First-principles data

With LAK, we obtain for CaPtGe2 [Immm] (r2SCAN structure, axes a < b < c) a ρλ along the a axis at constant λ of 14.8 ×10⁻¹⁶ Ω m², a b-axis ρ₀λ figure of merit in the constant-mean-free-path approximation of 40.7 ×10⁻¹⁶ Ω m², a resistivity–mean free path product for transport along c, constant-λ approximation of 25.8 ×10⁻¹⁶ Ω m² and a constant-mean-free-path ρλ (harmonic mean over the three principal axes) of 22.9 ×10⁻¹⁶ Ω m².